Simulation summary

With DFT-LDA, we obtain for AlGaSeSTe [No. 9] a mixing enthalpy with respect to Cc Ga2SeSTe and Cc Al2SeSTe of 8.034 meV/atom.